At the r2SCAN+rVV10 level, the (105) surface of PbAc4Te3 [I4/mmm] shows a work function of 2.72 eV.